{"formula": "Ga on Si's site near the interface of amorphous SiO2 on amorphous InGaZnO4", "case": "1.0 Å into the amorphous SiO2 from interface 2, at a site bonded to 4 O", "xc": "HSE", "remark": "one site in one model; involves a charge at which the stack's own anions bond to each other; this method missed its lab check", "+1/-1 CTL referenced to the VBM of amorphous InGaZnO4 [eV]": 1.11, "energy from the +1/-1 transition level up to the amorphous InGaZnO4 CBM [eV]": 1.51, "+1/-1 CTL referenced to the VBM of amorphous SiO2 [eV]": 2.20, "energy from the +1/-1 transition level up to the amorphous SiO2 CBM [eV]": 5.27}